[rev-vdW-DF2] CH3CHCH2NCH3* on Al/Cu-terminated θ-CuAl2(101) (remark: the surface itself rearranges): net atoms-in-molecules (AIM) charge of the adsorbate = -1.35 e, ΔΦ upon adsorption (1 adsorbate per 1.41 nm²) = -0.39 eV, highest harmonic wavenumber of the adsorbate = 2987 cm-1
[DFT-HSE06] hexagonal boron nitride, boron-on-nitrogen antisite defect next to a carbon substitutional on nitrogen, at the measured lattice, charge 0, spin 1/2, about C1 symmetry, nucleus: B with 1 N at 1.38 Å, 1 C at 1.50 Å and 1 B at 1.59 Å, 1.59 Å from the atom with the most spin: CQ(¹¹B) = -3.30 MHz, asymmetry of the EFG tensor = 0.70, local spin population from Voronoi analysis = 0.118 electrons, integrated s spin density inside the atomic PAW sphere = 0.006 electrons, p contribution to the site's PAW-sphere spin magnetisation = 0.066 electrons
[HSE06 ΔSCF on r²SCAN geometries] amorphous 3:2:1 indium-gallium-zinc oxide, O atom (neighbours Ga at 1.89 Å (which has 4 O), In at 2.22 Å (6 O), Zn at 2.25 Å (5 O), In at 2.46 Å (6 O), In at 2.54 Å (4 O); 3.01 Å from the defect) at an O vacancy (charge 0; the missing O was bonded to 1 In, 1 Ga and 1 Zn; nearest metals In at 1.8 Å, Ga at 2.5 Å, Zn at 2.6 Å, Zn at 2.7 Å and In at 3.3 Å) (remark: not checked against measurements; a learned potential made the glass; it may ionize in a larger cell): oxygen 1s core-level binding energy minus its mean value in the film without defects = -0.42 eV
[DFT-HSE06] 4H-silicon carbide, sulfur substitutional on carbon next to a sulfur substitutional on carbon, 4H polytype, charge +1, spin 1/2, on the hexagonal site of C and the quasi-cubic site of C, about Cs symmetry, nucleus: Si with 4 C at 1.88 to 1.89 Å, 2.71 Å from the atom with the most spin (remark: the isotropic part lacks core polarization): ²⁹Si HFC Axx (principal value of smallest magnitude) = 3.10 MHz, ²⁹Si principal hyperfine coupling constant (intermediate in magnitude) = 8.01 MHz, ²⁹Si HF tensor principal value Aii (largest in magnitude) = 8.02 MHz
[DFT-HSE06] monoclinic hafnia in P2_1/c, No. 14, niobium substitutional on hafnium next to a sulfur substitutional on oxygen, charge 0, spin 1/2, on the O site with 3 Hf at a mean 2.08 Å, about C1 symmetry, nucleus: Nb with 6 O at 2.09 to 2.23 Å and 1 S at 2.31 Å, part of the defect and with the most spin (remark: not checked against measurements): CQ(⁹³Nb) = 87.4 MHz, asymmetry of the EFG tensor = 0.87
[HSE06 ΔSCF on r²SCAN+rVV10 geometries] amorphous Al2O3 with a surface OH density of 7.2 nm⁻², C atom (bonded to 3 H and C; 2.3 Å above the adsorbate-free surface's top heavy atom) of intact adsorbed Hf(NEtMe)4, adsorption density 0.45 nm⁻² (remark: not checked against measurements; one small patch, and a learned potential made the glass; the surface is metastable, as it has a lower form; at best metastable, as a reacted form is lower): C 1s XPS chemical shift with respect to C bonded to 3 H and one C in gaseous tetrakis(ethylmethylamido)hafnium = -0.47 eV
[HSE06 on r²SCAN geometries] amorphous In-Ga-Zn oxide (In:Ga:Zn = 1:3:6), O atom (bonded to 1 In, 1 Ga and 2 Zn; 2.76 Å from the defect) at an O vacancy holding two H (charge +2; as one H on metal and a hydroxyl; the missing O was bonded to 1 Ga and 3 Zn; nearest metals Ga at 1.6 Å, Zn at 2.1 Å, Zn at 2.1 Å, Zn at 2.6 Å and In at 3.4 Å) (remark: such values missed their lab check; a learned potential made the glass): C_Q(¹⁷O) = -3.19 MHz
[optB86b-vdW on r²SCAN geometries] RhAl in Pm-3m, W migration by the vacancy mechanism, on Rh's site, paired with a vacancy of Rh (remark: the same calculation in r2SCAN missed its lab check): activation energy of diffusion at a fixed vacancy concentration = 3.62 eV